Relaxed structures from a DFT study of these cases:
- Sn on In's site with added F near the interface of amorphous HfO2 on amorphous In2O3
- Sn on In's site near the interface of amorphous HfO2 on amorphous In2O3

They can include metastable forms and reference structures, such as a clean host or a free molecule. Learned potentials proposed many of the starting structures, and made any amorphous part.

A periodic cell (FHf40In51O158Sn), relaxed in r2SCAN:
251
Lattice="11 0 0 0 11 0 0 0 26.2338" pbc="T T T"
Hf 7.709 8.171 0.191
O 5.868 9.498 0.172
Hf 5.544 5.511 0.332
In 1.853 5.663 0.444
O 9.52 7.174 0.351
O 10.819 4.645 0.536
In 9.798 0.284 0.595
O 1.043 0.828 0.616
O 3.875 6.513 0.558
O 7.683 0.956 0.711
O 2.592 3.694 1.003
O 2.709 9.587 1.181
In 5.715 0.357 1.36
In 4.418 8.361 1.493
O 3.742 1.291 1.587
In 0.705 2.903 1.593
O 6.474 7.231 1.624
O 8.619 9.506 1.551
O 9.848 1.94 1.941
In 10.733 8.547 1.892
In 7.88 2.894 2.054
O 5.511 4.583 2.095
O 1.096 6.905 2.154
In 10.103 5.676 2.367
In 2.11 0.149 2.504
O 6.077 1.962 2.667
O 8.24 4.866 2.716
In 4.14 3.038 2.752
O 5.52 9.93 2.984
O 0.628 4.494 3.128
O 0.227 10.156 3.176
O 9.534 7.52 3.343
In 7.505 9.167 3.258
O 1.279 1.879 3.418
In 6.478 5.929 3.399
O 4.167 7.382 3.37
In 2.307 6.353 3.824
In 10.158 1.287 3.973
O 8.235 2.21 4.104
O 3.351 4.425 4.157
O 6.904 7.651 4.494
O 2.751 10.541 4.489
In 6.381 1.032 4.614
O 4.342 1.998 4.668
In 4.285 8.997 4.777
O 7.977 10.539 4.765
In 1.372 3.566 4.862
O 2.292 8.009 5.247
In 0.928 9.611 5.217
O 6.536 5.012 5.328
In 8.831 7.369 5.337
O 10.425 2.889 5.434
O 10.649 0.295 5.746
In 8.39 3.623 5.733
O 1.5 5.56 5.691
In 4.82 3.738 5.801
O 9.358 5.496 5.898
O 5.188 10.649 6.022
In 3.277 0.812 6.183
O 6.612 2.46 6.191
O 10.289 8.654 6.234
O 1.771 2.294 6.541
O 4.668 7.979 6.65
In 8.931 10.259 6.655
In 6.155 6.406 7.043
In 2.888 6.797 7.043
O 4.395 5.268 7.133
In 0.014 5.961 7.08
O 7.713 7.973 7.074
Sn 10.872 1.88 7.233
O 4.236 2.36 7.482
O 2.086 10.538 7.517
O 8.931 2.641 7.688
F 0.095 3.881 7.81
In 5.691 9.464 7.847
In 6.175 1.555 7.968
O 1.187 7.569 8.081
O 7.436 10.789 8.052
O 10.227 0.194 8.281
O 2.061 5.296 8.382
In 2.928 3.492 8.639
O 7.245 5.249 8.569
In 0.456 9.416 8.575
O 9.89 6.11 8.827
O 4.752 0.041 8.964
In 8.212 7.348 9.082
O 6.029 7.792 9.059
In 9.025 4.07 9.246
O 1.469 2.044 9.343
In 2.71 0.323 9.508
O 9.577 8.977 9.594
O 6.536 2.345 9.803
In 0.915 5.861 9.937
In 8.627 10.901 9.985
In 6.093 4.432 10.148
O 4.097 4.125 10.227
O 10.669 4.273 10.441
O 1.467 9.908 10.379
O 9.36 1.744 10.711
In 5.514 0.869 10.946
O 6.645 10.074 10.87
In 0.311 2.483 11.123
In 5.695 8.065 11.133
O 7.934 7.417 11.191
O 3.608 7.474 11.15
O 7.941 4.343 11.251
O 3.52 1.107 11.362
O 0.513 7.191 11.424
O 1.837 4.828 11.71
O 5.8 5.935 11.665
In 9.756 8.286 11.75
In 2.043 8.599 11.894
In 3.779 5.451 11.967
O 9.047 10.255 12.044
In 8.298 2.619 12.391
O 6.734 1.229 12.56
In 7.691 5.927 12.71
O 0.982 1.468 12.851
In 0.214 5.424 12.927
O 10.249 3.599 12.989
In 3.03 2.291 13.063
O 4.524 3.688 13.142
O 5.854 8.655 13.193
In 7.18 10.27 13.166
O 0.258 9.023 13.299
O 9.548 6.79 13.37
O 3.167 9.054 13.569
In 10.318 10.853 13.564
O 9.24 1.551 14.044
O 7.25 3.502 14.189
O 4.022 6.095 14.169
O 1.659 3.848 14.272
O 3.655 1.015 14.61
Hf 0.143 2.608 14.623
O 6.742 6.039 14.57
O 8.826 9.355 14.644
O 0.792 6.373 14.743
Hf 4.572 8.094 14.733
Hf 5.451 4.315 14.807
In 2.249 10.435 14.792
Hf 10.488 7.968 15.111
O 6.895 0.327 15.159
O 0.495 0.504 15.228
Hf 2.469 5.489 15.512
Hf 7.952 2.19 15.616
O 9.712 3.595 15.703
O 1.226 8.807 15.709
O 6.252 8.446 15.839
O 3.634 3.858 15.959
O 3.874 9.748 16.083
Hf 4.938 0.622 16.185
O 5.917 2.598 16.262
O 9.245 6.51 16.26
O 3.378 7.171 16.344
Hf 7.179 6.822 16.45
Hf 8.083 10.047 16.479
O 9.142 0.799 16.608
O 0.918 2.44 16.646
O 5.735 5.358 16.715
O 10.049 9.313 16.887
Hf 9.414 4.718 17.3
Hf 0.106 0.759 17.416
O 1.771 5.062 17.376
Hf 2.304 8.526 17.368
O 8.05 3.217 17.498
O 6.255 10.71 17.49
O 3.676 1.164 17.637
Hf 2.596 3.124 17.646
O 7.85 8.35 17.788
O 1.529 10.405 17.89
Hf 6.259 3.979 18.009
O 0.694 7.484 18.14
O 7.671 5.607 18.262
O 4.423 3.432 18.576
O 10.632 4.457 18.807
Hf 9.933 8.608 18.799
O 8.501 10.368 18.819
O 10.082 1.569 19.05
O 1.509 1.66 18.988
Hf 6.586 9.666 19.121
O 3.185 9.028 19.204
Hf 2.937 0.15 19.368
Hf 1.234 5.827 19.361
O 5.848 7.829 19.385
O 2.143 3.889 19.649
O 3.181 6.237 19.607
O 9.094 7.168 19.91
O 4.973 10.707 19.922
Hf 0.252 2.924 20.134
O 6.156 4.46 20.1
Hf 7.166 6.393 20.207
O 10.519 9.886 20.245
Hf 8.952 0.59 20.422
Hf 4.097 3.679 20.531
Hf 4.045 7.667 20.514
O 7.217 1.793 20.605
O 0.545 7.403 20.667
O 3.689 1.709 20.788
O 7.202 10.234 21.054
O 0.297 4.901 21.212
O 1.944 10.746 21.221
O 8.442 5.127 21.308
O 9.593 2.481 21.356
Hf 5.628 0.774 21.531
O 5.496 6.632 21.518
Hf 0.861 9.094 21.726
Hf 7.461 3.486 21.833
Hf 9.926 6.522 21.83
O 1.097 2.464 22.005
O 3.202 4.72 22.016
O 7.819 7.583 21.994
O 2.81 8.066 22.058
O 5.384 2.854 22.172
O 9.343 0.107 22.37
O 10.032 8.507 22.64
O 4.258 10.936 22.731
Hf 2.474 1.053 22.826
Hf 8.059 9.544 22.863
Hf 1.336 4.432 23.024
O 6.476 4.774 23.232
O 0.667 6.451 23.236
Hf 10.247 1.767 23.278
Hf 6.49 6.804 23.375
O 6.794 0.331 23.501
O 8.26 2.837 23.539
Hf 4.464 4.38 23.626
O 6.163 8.838 23.605
O 0.815 0.582 23.823
O 2.989 2.82 23.826
O 1.163 9.022 23.829
O 9.236 6.257 23.908
O 4.565 6.423 23.98
Hf 2.643 7.323 24.003
O 10.823 3.612 24.079
O 2.488 5.23 24.548
Hf 5.034 10.307 24.527
Hf 10.488 7.849 24.684
O 8.597 8.966 24.772
O 3.126 0.418 24.886
O 3.531 8.919 24.916
O 9.332 1.106 24.989
Hf 7.401 1.774 25.079
In 9.33 4.636 25.221
O 6.887 6.563 25.417
O 4.91 3.906 25.547
O 5.449 1.153 25.555
O 1.294 7.396 25.637
Hf 1.796 10.067 25.585
In 3.476 2.25 25.891
O 7.779 3.595 26.158
O 10.862 9.522 26.206

A periodic cell (FHf40In51O158Sn, charge +2), relaxed in HSE06:
251
Lattice="11 0 0 0 11 0 0 0 26.2338" pbc="T T T"
O 10.945 9.579 0.071
Hf 7.715 8.164 0.205
O 5.814 9.531 0.241
Hf 5.493 5.559 0.316
O 9.542 7.255 0.331
In 9.639 0.13 0.473
O 1.394 0.983 0.52
O 10.954 4.524 0.467
In 1.784 5.602 0.486
O 7.668 0.795 0.558
O 3.789 6.49 0.641
O 2.635 3.677 1.121
O 2.704 9.607 1.195
In 5.813 0.402 1.37
In 4.373 8.367 1.363
In 0.673 2.822 1.496
O 6.415 7.296 1.619
O 8.66 9.436 1.608
O 3.916 1.307 1.652
O 9.866 1.722 1.812
In 10.762 8.447 1.891
In 8.119 3.056 2.065
O 5.607 4.704 2.102
O 1.031 6.745 2.351
In 2.231 0.182 2.48
O 6.35 2.087 2.628
In 4.285 3.169 2.612
O 8.306 5.07 2.627
O 0.277 4.078 3.208
In 10.15 5.705 3.249
O 0.308 10.136 3.18
O 5.834 10.249 3.233
O 1.292 1.8 3.408
In 6.617 6.07 3.378
O 4.191 7.698 3.373
In 7.722 9.258 3.402
O 9.685 7.735 3.631
In 10.227 1.115 3.819
In 2.478 6.564 3.872
O 3.42 4.608 4.022
O 8.749 2.548 4.101
In 6.398 1.038 4.457
O 4.346 2.169 4.507
O 2.855 10.569 4.501
In 1.633 3.586 4.629
O 7.065 7.74 4.574
O 8.299 10.822 4.695
In 4.466 9.17 4.841
In 0.979 9.694 5.193
O 6.481 5.141 5.316
O 9.482 5.487 5.433
O 2.289 8.078 5.373
O 1.378 5.572 5.511
In 9 7.499 5.645
O 10.853 0.53 5.72
In 4.867 3.827 5.694
In 8.352 3.694 5.757
In 3.423 0.952 6.046
O 6.656 2.477 5.962
O 5.316 10.898 6.021
O 1.99 2.544 6.369
O 10.37 8.94 6.449
O 4.695 8.171 6.703
In 9.067 10.674 6.677
O 10.363 3.136 6.837
In 6.004 6.521 6.943
In 10.913 5.106 7.006
O 4.233 5.34 7.049
In 2.686 6.801 7.037
O 7.698 7.783 7.194
Sn 0.534 1.548 7.41
O 4.392 2.463 7.369
O 1.988 10.981 7.409
F 8.489 1.78 7.643
In 6.199 1.385 7.694
O 8.006 4.318 7.882
O 7.457 10.6 8.026
O 1.719 5.08 8.148
In 5.78 9.328 8.169
O 10.366 0.12 8.364
In 3.057 3.596 8.45
O 10.141 6.44 8.4
O 7.089 5.252 8.463
O 1.691 7.682 8.588
In 0.328 9.179 8.612
O 4.694 0.019 8.813
In 8.302 7.16 9.096
O 5.975 7.483 9.101
O 1.582 2.093 9.191
In 8.823 3.109 9.378
In 2.693 0.266 9.489
O 6.583 2.283 9.572
O 9.561 8.851 9.72
O 10.587 4.069 9.757
In 0.76 5.946 9.772
In 8.591 10.69 10.028
O 4.054 4.153 10.137
In 6.055 4.312 10.19
O 1.439 9.905 10.355
O 6.575 9.852 10.494
In 5.607 0.705 10.71
O 9.324 1.576 10.702
In 0.478 2.854 11.128
O 3.657 0.989 11.22
O 7.895 4.131 11.191
O 7.955 7.181 11.166
In 5.693 7.844 11.155
O 3.58 7.343 11.267
O 0.448 7.116 11.441
O 1.648 4.744 11.499
O 5.778 5.752 11.718
In 1.998 8.551 11.827
In 3.666 5.345 11.948
In 9.672 8.187 11.863
O 8.866 10.134 12.125
O 6.705 1.043 12.395
In 8.253 2.471 12.415
O 1.162 1.722 12.748
In 7.712 5.715 12.724
O 10.225 3.64 12.798
In 3.224 2.047 12.928
In 0.238 5.477 13.015
O 4.418 3.66 13.098
O 5.781 8.639 13.107
O 0.163 8.986 13.305
In 7.075 10.201 13.312
O 9.492 6.694 13.414
O 3.083 9.05 13.518
In 10.152 10.735 13.683
O 9.274 1.558 14.003
O 7.182 3.391 14.101
O 4 6.054 14.165
O 1.473 4.093 14.285
Hf 0.165 2.633 14.535
O 3.719 0.932 14.57
O 6.77 5.915 14.563
Hf 4.476 8.076 14.704
O 8.782 9.321 14.708
Hf 5.396 4.289 14.796
O 0.814 6.504 14.769
In 2.236 10.424 14.778
O 0.511 0.538 15.091
O 6.912 0.329 15.153
Hf 10.475 7.968 15.2
Hf 2.441 5.503 15.54
Hf 7.959 2.206 15.618
O 9.681 3.591 15.637
O 6.18 8.38 15.731
O 1.186 8.887 15.746
O 3.59 3.839 15.91
O 3.845 9.747 16.072
Hf 4.929 0.606 16.214
O 5.914 2.598 16.243
O 9.223 6.499 16.275
O 3.339 7.211 16.311
Hf 7.141 6.808 16.425
Hf 8.085 10.055 16.548
O 9.168 0.799 16.57
O 0.939 2.439 16.554
O 5.699 5.336 16.689
O 10.017 9.274 16.938
Hf 9.397 4.707 17.279
Hf 0.123 0.802 17.404
O 1.781 5.063 17.395
Hf 2.296 8.562 17.384
O 8.034 3.216 17.471
O 6.255 10.697 17.478
O 3.66 1.165 17.62
Hf 2.587 3.127 17.649
O 7.744 8.346 17.75
O 1.505 10.424 17.917
Hf 6.241 3.983 18.006
O 0.699 7.487 18.134
O 7.643 5.597 18.246
O 4.407 3.437 18.572
O 10.625 4.454 18.775
O 8.49 10.341 18.815
O 1.508 1.698 18.933
Hf 9.975 8.598 18.871
O 10.097 1.548 19.026
Hf 6.568 9.652 19.137
O 3.185 9.042 19.211
Hf 2.929 0.158 19.388
Hf 1.223 5.829 19.371
O 5.823 7.834 19.438
O 3.154 6.262 19.632
O 2.139 3.899 19.655
O 9.039 7.194 19.922
O 4.975 10.735 19.892
Hf 0.247 2.932 20.128
O 6.129 4.47 20.093
Hf 7.141 6.394 20.229
O 10.509 9.905 20.281
Hf 8.951 0.582 20.422
Hf 4.086 3.68 20.543
O 7.217 1.792 20.603
O 0.479 7.443 20.643
Hf 4.018 7.677 20.552
O 3.665 1.703 20.793
O 7.196 10.22 21.057
O 0.287 4.92 21.19
O 1.935 10.735 21.212
O 9.612 2.452 21.32
O 8.416 5.136 21.325
Hf 5.635 0.765 21.525
O 5.47 6.642 21.556
Hf 7.424 3.487 21.834
Hf 0.851 9.095 21.771
Hf 9.9 6.53 21.859
O 1.113 2.476 21.985
O 3.214 4.707 22.038
O 7.809 7.565 22.04
O 2.777 8.056 22.095
O 5.366 2.835 22.163
O 9.322 0.103 22.365
O 10.02 8.506 22.668
O 4.272 10.887 22.692
Hf 2.499 1.059 22.801
Hf 8.052 9.541 22.892
Hf 1.327 4.439 23.013
O 0.675 6.465 23.222
Hf 10.251 1.766 23.251
O 6.438 4.75 23.255
Hf 6.462 6.781 23.399
O 6.775 0.309 23.493
O 8.239 2.787 23.478
Hf 4.429 4.347 23.684
O 6.198 8.812 23.691
O 0.836 0.569 23.785
O 2.969 2.806 23.867
O 1.156 9.007 23.881
O 10.786 3.627 24.003
O 9.265 6.259 23.958
O 4.56 6.396 24.085
Hf 2.618 7.308 24.059
Hf 5.049 10.336 24.523
O 2.466 5.216 24.554
Hf 10.48 7.85 24.716
O 3.179 0.396 24.804
O 8.637 9.055 24.829
O 9.355 1.142 24.955
O 3.529 8.906 24.973
Hf 7.393 1.795 25.053
In 9.432 4.657 25.294
O 6.899 6.559 25.446
O 5.441 1.179 25.533
O 4.889 3.903 25.612
Hf 1.83 10.117 25.566
O 1.263 7.351 25.694
In 3.379 2.176 25.943
O 7.911 3.538 26.181

A periodic cell (FHf40In51O158Sn, charge +1, net moment 1 μB), relaxed in HSE06:
251
Lattice="11 0 0 0 11 0 0 0 26.2338" pbc="T T T"
O 10.93 9.57 0.058
Hf 7.696 8.143 0.2
O 5.8 9.51 0.241
Hf 5.509 5.51 0.35
O 9.527 7.238 0.323
In 9.623 0.123 0.464
O 1.398 0.968 0.529
O 10.942 4.503 0.47
In 1.771 5.585 0.482
O 7.653 0.801 0.552
O 3.796 6.45 0.586
O 2.628 3.663 1.118
O 2.699 9.59 1.198
In 4.348 8.321 1.335
In 5.804 0.381 1.381
In 0.677 2.82 1.545
O 6.411 7.25 1.605
O 8.639 9.439 1.577
O 3.903 1.29 1.667
O 9.871 1.701 1.807
In 10.764 8.437 1.878
In 8.11 3.02 2.051
O 5.54 4.673 2.148
O 1.022 6.741 2.337
In 2.22 0.17 2.499
O 6.353 2.054 2.625
O 8.261 5.038 2.638
In 4.219 3.127 2.678
O 0.333 4.139 3.199
In 10.112 5.707 3.227
O 0.314 10.11 3.17
O 5.848 10.212 3.234
O 4.172 7.57 3.324
O 1.264 1.792 3.438
In 6.562 6.048 3.402
In 7.75 9.228 3.397
O 9.638 7.757 3.59
In 10.222 1.063 3.827
In 2.43 6.448 3.886
O 8.762 2.522 4.067
O 3.341 4.481 4.12
In 6.428 0.99 4.456
O 4.442 2.054 4.53
O 2.89 10.52 4.483
O 7.037 7.726 4.554
O 8.328 10.791 4.709
In 1.407 3.558 4.828
In 4.447 9.046 4.785
In 0.999 9.644 5.189
O 6.45 5.09 5.332
O 2.304 8.038 5.328
O 9.505 5.523 5.357
O 1.322 5.592 5.577
In 8.97 7.496 5.641
O 10.912 0.465 5.709
In 8.34 3.717 5.665
In 4.835 3.76 5.714
O 6.71 2.416 5.965
In 3.505 0.863 6.064
O 5.361 10.73 6.062
O 2.16 2.469 6.41
O 10.364 8.91 6.438
O 10.675 3.104 6.464
O 4.682 8.014 6.623
In 9.113 10.677 6.711
In 2.645 6.719 7.01
In 10.746 5.084 7.139
O 4.208 5.245 7.111
In 6.01 6.413 7.051
O 7.657 7.803 7.183
Sn 0.62 1.499 7.385
O 4.475 2.414 7.409
O 2.068 10.927 7.404
F 8.677 1.785 7.598
O 8.589 4.37 7.643
In 6.292 1.41 7.723
In 5.758 9.372 7.894
O 1.678 5.028 8.149
O 7.493 10.635 8.082
O 10.453 0.079 8.359
In 3.086 3.58 8.437
O 10.207 6.623 8.456
O 7.041 5.398 8.625
O 1.777 7.674 8.597
In 0.298 9.068 8.628
O 4.767 0.008 8.848
In 8.259 7.187 9.115
O 5.958 7.747 9.135
O 1.599 2.061 9.187
In 8.752 3.243 9.37
In 2.722 0.212 9.483
O 6.663 2.378 9.545
O 10.599 4.104 9.697
In 0.832 5.969 9.787
O 9.526 8.904 9.755
In 8.633 10.764 10.061
O 4.056 4.122 10.165
In 6.049 4.42 10.186
O 1.437 9.88 10.35
In 5.619 0.829 10.693
O 9.341 1.678 10.675
O 6.65 10.02 10.83
In 0.447 2.844 11.075
O 3.656 0.997 11.207
O 7.889 4.221 11.226
O 7.924 7.273 11.203
In 5.651 7.945 11.168
O 3.55 7.361 11.286
O 0.429 7.135 11.447
O 1.646 4.757 11.499
O 5.747 5.833 11.729
In 9.665 8.238 11.879
In 1.976 8.567 11.859
In 3.659 5.364 11.955
O 8.928 10.225 12.16
O 6.65 1.259 12.414
In 8.283 2.564 12.423
O 1.163 1.761 12.733
In 7.679 5.81 12.731
O 10.238 3.659 12.782
In 3.223 2.067 12.905
In 0.232 5.497 13.001
O 4.407 3.685 13.114
In 7.006 10.315 13.119
O 5.783 8.659 13.16
O 0.171 9.005 13.321
O 9.495 6.72 13.426
O 3.09 9.049 13.537
In 10.125 10.738 13.764
O 9.274 1.595 14.005
O 7.193 3.458 14.143
O 4.002 6.069 14.187
O 1.471 4.112 14.29
Hf 0.172 2.649 14.521
O 3.71 0.945 14.554
O 6.745 5.973 14.576
Hf 4.497 8.091 14.725
O 8.8 9.28 14.722
Hf 5.39 4.315 14.8
O 0.824 6.519 14.754
In 2.238 10.428 14.776
O 6.907 0.325 15.102
O 0.521 0.554 15.097
Hf 10.474 7.968 15.2
Hf 2.437 5.519 15.541
Hf 7.948 2.212 15.604
O 9.689 3.602 15.637
O 6.179 8.394 15.806
O 1.184 8.896 15.752
O 3.584 3.852 15.92
O 3.845 9.758 16.072
Hf 4.926 0.615 16.192
O 5.905 2.594 16.246
O 9.231 6.503 16.289
O 3.335 7.218 16.335
Hf 7.145 6.81 16.441
O 9.154 0.796 16.545
Hf 8.067 10.049 16.507
O 0.928 2.44 16.559
O 5.7 5.336 16.699
O 10.031 9.337 16.943
Hf 9.4 4.702 17.276
Hf 0.107 0.791 17.392
O 1.762 5.069 17.393
Hf 2.278 8.562 17.39
O 8.032 3.215 17.465
O 6.252 10.705 17.457
O 3.654 1.17 17.607
Hf 2.576 3.132 17.641
O 7.797 8.351 17.766
O 1.509 10.434 17.914
Hf 6.237 3.974 18.005
O 0.673 7.496 18.14
O 7.641 5.593 18.25
O 4.399 3.435 18.571
O 10.617 4.45 18.781
Hf 9.927 8.61 18.846
O 8.467 10.366 18.814
O 1.503 1.699 18.934
O 10.09 1.543 19.021
Hf 6.558 9.667 19.122
O 3.183 9.051 19.209
Hf 2.923 0.166 19.376
Hf 1.208 5.832 19.371
O 5.825 7.841 19.418
O 3.139 6.273 19.622
O 2.131 3.903 19.652
O 9.039 7.185 19.928
O 4.972 10.749 19.879
Hf 0.242 2.928 20.123
O 6.124 4.462 20.093
Hf 7.138 6.394 20.223
O 10.486 9.893 20.275
Hf 8.943 0.581 20.42
Hf 4.077 3.673 20.54
Hf 4.012 7.682 20.542
O 7.207 1.788 20.603
O 0.485 7.428 20.66
O 3.653 1.701 20.794
O 7.178 10.215 21.056
O 0.275 4.912 21.192
O 1.921 10.734 21.205
O 9.605 2.447 21.317
O 8.407 5.131 21.323
Hf 5.625 0.761 21.525
O 5.466 6.643 21.531
Hf 7.41 3.487 21.829
Hf 0.84 9.091 21.763
Hf 9.895 6.524 21.857
O 1.104 2.471 21.983
O 3.199 4.696 22.032
O 7.799 7.56 22.041
O 2.775 8.06 22.088
O 5.355 2.827 22.163
O 9.308 0.097 22.365
O 10.011 8.501 22.667
O 4.261 10.879 22.689
Hf 2.484 1.051 22.799
Hf 8.04 9.533 22.887
Hf 1.317 4.429 23.01
Hf 10.236 1.763 23.249
O 6.419 4.749 23.241
O 0.671 6.458 23.224
Hf 6.436 6.779 23.39
O 6.76 0.306 23.495
O 8.221 2.784 23.475
Hf 4.412 4.343 23.683
O 6.182 8.811 23.683
O 0.819 0.568 23.78
O 2.957 2.796 23.867
O 1.149 9.003 23.878
O 10.772 3.622 24
O 9.264 6.25 23.957
O 4.528 6.399 24.022
Hf 2.603 7.301 24.05
Hf 5.034 10.327 24.523
O 2.456 5.205 24.551
Hf 10.47 7.844 24.713
O 3.163 0.385 24.798
O 8.62 9.039 24.822
O 9.334 1.141 24.95
Hf 7.37 1.792 25.048
O 3.519 8.895 24.977
In 9.425 4.651 25.298
O 6.869 6.542 25.432
O 5.421 1.161 25.541
O 4.893 3.885 25.6
Hf 1.823 10.106 25.578
O 1.252 7.342 25.695
In 3.366 2.162 25.954
O 7.882 3.547 26.177

A periodic cell (FHf40In51O158Sn, charge +1, net moment 1 μB), relaxed in HSE06:
251
Lattice="11 0 0 0 11 0 0 0 26.2338" pbc="T T T"
O 10.881 9.497 0.029
Hf 7.731 8.112 0.231
Hf 5.624 5.477 0.347
O 9.535 7.159 0.292
O 5.791 9.435 0.302
O 10.996 4.553 0.423
In 1.817 5.665 0.53
O 3.914 6.418 0.519
In 9.829 0.235 0.629
O 1.043 0.848 0.585
O 7.737 0.852 0.73
O 2.711 3.663 1.003
O 2.727 9.694 1.109
In 4.204 8.287 1.325
In 5.735 0.333 1.388
In 0.756 2.898 1.423
O 3.785 1.268 1.598
O 6.593 7.073 1.613
O 8.686 9.341 1.671
O 9.903 1.968 1.918
In 10.76 8.31 1.891
In 7.946 2.852 2.038
O 5.588 4.606 2.134
O 1.539 7.203 2.06
In 2.113 0.16 2.454
O 6.124 2.019 2.603
In 4.208 3.071 2.674
O 0.994 4.738 2.937
O 0.233 10.142 3.114
O 8.242 4.667 3.183
O 5.716 10.21 3.248
O 1.34 1.943 3.303
O 4.285 7.523 3.322
In 6.484 5.979 3.448
In 7.566 9.24 3.352
In 10.161 5.335 3.648
O 10.064 7.433 3.749
In 2.397 6.418 3.762
In 10.293 1.468 3.962
O 8.263 1.976 4.09
O 3.486 4.508 4.161
In 6.374 0.942 4.517
O 7.194 7.615 4.468
O 2.735 10.517 4.475
O 4.355 2.022 4.582
In 1.563 3.591 4.669
O 10.412 3.442 4.826
In 4.297 9.015 4.807
In 0.863 9.538 5.031
O 8.008 10.444 4.966
O 2.3 8.004 5.26
In 8.203 3.674 5.373
O 6.394 5.07 5.409
O 1.368 5.573 5.59
In 8.955 7.565 5.631
O 10.81 0.519 5.755
In 4.772 3.741 5.783
O 9.267 5.528 5.77
In 3.378 0.836 6.046
O 6.538 2.425 6.075
O 5.193 10.651 6.093
O 1.912 2.401 6.345
O 10.397 8.918 6.464
O 4.676 7.918 6.616
In 9.063 10.63 6.696
In 10.877 5.157 7.022
In 2.729 6.742 7
O 4.226 5.199 7.249
In 6.051 6.343 7.174
O 7.617 7.88 7.203
O 4.25 2.347 7.447
O 8.477 2.698 7.35
Sn 0.659 1.345 7.502
O 2.047 10.846 7.519
F 10.626 3.084 7.587
In 6.107 1.444 7.835
In 5.806 9.352 7.84
O 7.485 10.812 8.09
O 1.648 5.005 8.176
O 10.316 0.121 8.381
O 10.153 6.535 8.416
O 1.731 7.64 8.547
In 3.035 3.587 8.565
In 0.321 9.096 8.621
O 7.266 5.211 8.66
O 4.788 10.96 8.915
In 8.267 7.176 9.118
O 5.946 7.695 9.108
O 1.591 2.025 9.276
In 8.632 3.483 9.368
In 2.772 0.204 9.579
O 6.554 2.419 9.618
O 9.524 8.915 9.706
In 0.777 5.983 9.79
O 10.432 4.287 9.929
In 8.64 10.819 10.049
O 4.03 4.172 10.232
In 6.01 4.511 10.209
O 1.418 9.885 10.353
O 9.282 1.793 10.612
In 5.638 0.821 10.79
O 6.674 10.006 10.833
In 0.337 2.855 11.088
O 7.921 7.306 11.193
In 5.637 8 11.154
O 3.672 1.006 11.287
O 7.803 4.259 11.318
O 3.532 7.417 11.267
O 0.417 7.166 11.441
O 1.628 4.779 11.51
O 5.713 5.916 11.741
In 9.665 8.272 11.851
In 1.956 8.587 11.888
In 3.63 5.425 11.996
O 8.985 10.275 12.111
In 8.266 2.591 12.444
O 6.706 1.214 12.477
O 1.106 1.76 12.727
In 7.648 5.874 12.747
O 10.205 3.682 12.839
In 3.157 2.134 12.943
In 0.205 5.513 12.989
O 4.402 3.712 13.123
O 5.788 8.677 13.163
In 7.084 10.278 13.176
O 0.174 9.025 13.314
O 9.479 6.773 13.422
O 3.095 9.082 13.544
In 10.166 10.782 13.733
O 9.263 1.606 14.02
O 7.174 3.463 14.181
O 3.968 6.103 14.174
O 1.484 4.107 14.279
Hf 0.153 2.673 14.543
O 3.68 0.997 14.582
O 6.709 5.997 14.584
Hf 4.498 8.117 14.728
O 8.77 9.353 14.668
Hf 5.382 4.321 14.815
O 0.792 6.516 14.756
In 2.239 10.454 14.795
O 6.891 0.345 15.139
O 0.52 0.58 15.114
Hf 10.451 7.987 15.178
Hf 2.422 5.535 15.538
Hf 7.938 2.216 15.625
O 9.679 3.614 15.655
O 1.174 8.906 15.736
O 6.194 8.428 15.798
O 3.575 3.876 15.926
O 3.849 9.775 16.07
Hf 4.92 0.634 16.203
O 5.892 2.607 16.27
O 9.2 6.514 16.271
O 3.328 7.235 16.331
Hf 7.129 6.828 16.456
Hf 8.049 10.062 16.51
O 9.151 0.8 16.566
O 0.918 2.469 16.574
O 5.689 5.35 16.709
O 9.991 9.291 16.899
Hf 9.386 4.722 17.283
Hf 0.101 0.828 17.41
O 1.746 5.082 17.386
Hf 2.255 8.57 17.384
O 8.029 3.225 17.48
O 6.241 10.724 17.484
O 3.645 1.176 17.625
Hf 2.568 3.152 17.648
O 7.781 8.366 17.773
O 1.478 10.445 17.91
Hf 6.233 3.984 18.011
O 0.658 7.503 18.12
O 7.634 5.607 18.248
O 4.394 3.442 18.567
O 10.608 4.46 18.781
Hf 9.915 8.617 18.832
O 8.477 10.374 18.815
O 1.493 1.712 18.945
O 10.077 1.571 19.042
Hf 6.562 9.679 19.136
O 3.169 9.077 19.189
Hf 2.916 0.177 19.382
Hf 1.202 5.842 19.361
O 5.822 7.852 19.391
O 2.129 3.915 19.646
O 3.128 6.306 19.575
O 9.031 7.199 19.912
O 4.963 10.733 19.924
Hf 0.234 2.946 20.14
O 6.127 4.461 20.09
Hf 7.132 6.398 20.22
O 10.485 9.908 20.262
Hf 8.949 0.588 20.436
Hf 4.087 3.669 20.535
Hf 4.011 7.699 20.507
O 7.212 1.794 20.621
O 0.472 7.434 20.63
O 3.661 1.704 20.8
O 7.194 10.237 21.065
O 0.275 4.91 21.184
O 1.919 10.757 21.217
O 8.418 5.13 21.295
O 9.597 2.462 21.352
Hf 5.633 0.774 21.545
O 5.461 6.659 21.497
Hf 0.835 9.099 21.734
Hf 7.434 3.493 21.849
Hf 9.895 6.526 21.842
O 1.097 2.472 21.998
O 3.196 4.712 21.993
O 7.794 7.574 22.022
O 2.767 8.088 22.04
O 5.371 2.847 22.156
O 9.329 0.107 22.386
O 10.008 8.506 22.647
O 4.263 10.931 22.744
Hf 2.484 1.072 22.816
Hf 8.05 9.545 22.895
Hf 1.322 4.443 23.011
O 6.44 4.792 23.197
O 0.689 6.466 23.172
Hf 10.241 1.772 23.286
Hf 6.43 6.818 23.368
O 6.79 0.318 23.533
O 8.217 2.78 23.528
Hf 4.429 4.396 23.634
O 6.151 8.847 23.636
O 0.832 0.59 23.83
O 3.005 2.818 23.828
O 1.138 9.031 23.831
O 9.286 6.244 23.923
O 4.522 6.443 23.946
O 10.775 3.633 24.009
Hf 2.598 7.31 23.997
O 2.49 5.218 24.514
Hf 5.02 10.302 24.544
Hf 10.471 7.856 24.693
O 8.583 8.986 24.804
O 3.15 0.444 24.874
O 3.499 8.92 24.932
O 9.372 1.118 25.025
Hf 7.444 1.75 25.101
In 9.433 4.698 25.317
O 6.88 6.57 25.386
O 4.997 3.878 25.522
Hf 1.758 10.128 25.533
O 5.497 1.109 25.597
O 1.265 7.334 25.604
In 3.565 2.243 25.883
O 7.864 3.596 26.214
